First-principles data

W₂Si₃Ge (Amm2) by PBE => heat of formation -0.21 eV per atom